hexagonal hafnium zirconium nitride Hf$_{5}$ZrN$_{6}$ (P$\bar{6}$m2) by PBE → density of states within about 0.4 eV of the Fermi energy 0.236 states/eV per atom
hexagonal tantalum molybdenum carbide TaMoC$_{2}$ (P$\bar{6}$m2) by LDA → density of states within about 0.4 eV of the Fermi energy 0.518 states/eV per atom
trigonal CrMoCN (P3m1), (11$\bar{2}$0) facet, 4.2 Å thick film by PBE (remark: doubtful) → mean distance to the closest neighbouring atom 1.959 angstrom, film thickness (nucleus to nucleus) 2.763 angstrom, closest atom–atom distance 1.879 angstrom
orthorhombic intermetallic Nb$_{2}$WMo (Cmm2), (010) facet, 6.9 Å thick film by PET-OMAD-S (machine-learned potential) → surface energy γ 2.7 J/m²
orthorhombic LaTaN$_{2}$O (Fmmm), (110) facet, 11.2 Å thick film by HSEsol → IP 5.4 eV
hexagonal intermetallic BaNi$_{2}$Al$_{9}$ (P6/mmm) by PET-OMat-S (machine-learned potential) → formation energy from the elements -0.4 eV/atom
monoclinic Sb$_{2}$SSeI$_{2}$ (P2$_{1}$/m) by PBE+D3(BJ) → lattice parameter a 8.537 angstrom, lattice constant b 4.086 angstrom, length of lattice vector c 10.27 angstrom
Si3CGe2 (P3m1), (11-20) surface, 7.3 Å film by PBEsol → work function Φ 4.7 eV
SrZrO2 (R3m) by PBEsol → lowest ω$_{opt}$(Γ) (< 0 if imaginary) 90.42 cm⁻¹
Mg2TiGeO6 (R3) by LDA → average electron effective mass 1.38 mₑ
Ga4PAsSb2 (Cm) by PET-OMat-S (machine-learned potential) → Debye temperature derived from elastic moduli 292.9 K
hexagonal zirconium(III) nitride (P6$_{3}$/mmc), N-site P, dopant: P, 25% by PBEsol → density of states within about 0.4 eV of the Fermi energy 0.442 states/eV per atom
tetragonal KO$_{4}$I (I4$_{1}$/a), (001) facet, 13.0 Å thick film by PBE0@PBE → calculated min. direct gap 5.296 eV
TaNbC2 (Pmma), Pb substituting for Nb, 1 in 8 by PBE (remark: doubtful: it includes the strain energy of another functional's geometry) → ΔE$_{sub}$ 8.2 eV
orthorhombic In$_{2}$TeS (Pmn2$_{1}$), (100) facet, 6.3 Å thick film by PW91 (remark: doubtful: it includes the strain energy of another functional's geometry) → surface energy γ 0.4 J/m²
beta-trisilicon tetranitride (P6$_{3}$/m), Si-site Ga, on 1 of 12 sublattice sites by r2SCAN (remark: doubtful: the moment doesn't fit the electron count, so bands are partly filled on this k-mesh) → net magnetic moment of the simulation cell (spin only) 0.777 Bohr magnetons, maximum site-projected spin moment 0.192 Bohr magnetons
orthorhombic Nb$_{2}$P$_{2}$SeS (Imm2) by PET-MAD-S 1.6 (machine-learned potential) → average volume per atom 17 Å^3/atom
monoclinic hafnium zirconium selenide HfZrSe$_{4}$ (P2/c) by r2SCAN+D3(BJ) (remark: doubtful) → average electron effective mass 0.50 mₑ
tetragonal indium gallium aluminum nitride In$_{2}$GaAlN$_{4}$ (I$\bar{4}$), Ga-site Cd, on 1 of 4 sublattice sites by PBE (remark: doubtful) → net magnetic moment of the simulation cell (spin only) 0.333 Bohr magnetons, maximum site-projected spin moment 0.060 Bohr magnetons
rhombohedral intermetallic Pt$_{3}$Sn (R$\bar{3}$m) by PBE → density of states within about 0.4 eV of the Fermi energy 0.309 states/eV per atom
trigonal platinum disulphide (P$\bar{3}$m1), two-dimensional structure, 4 ML by PBE+D3(BJ) → cleaving energy 0.6 J/m²
hexagonal tin molybdenum sulfide SnMoS$_{4}$ (P$\bar{6}$m2), neutral vacancy on the Mo sublattice, +2.4% biaxial strain in the (0001) plane, 24-atom supercell by LDA → net magnetic moment of the simulation cell (spin only) 0.000 Bohr magnetons, maximum site-projected spin moment 0.000 Bohr magnetons
rhombohedral magnesium aluminum silicide MgAl$_{3}$Si$_{8}$ (R$\bar{3}$m) by PBEsol → transverse sound velocity v$_{t}$ of the polycrystalline aggregate 4.266 km/s, Debye temperature derived from elastic moduli 541.1 K
cubic intermetallic Zr$_{3}$Al (Pm$\bar{3}$m) by WC → calculated energy band gap 0.0 eV; vs measured: band gap = 0 eV (a metal, no gap)